DFT results

Formula  Symmetry  Functional  Remark  Peak electron drift velocity [10⁷ cm/s]
monoclinic yttrium aluminum selenide YAlSe3  Pm  ensemble Monte Carlo (on r2SCAN's valleys corrected by HSE06)  still rising where the simulation ends  1.07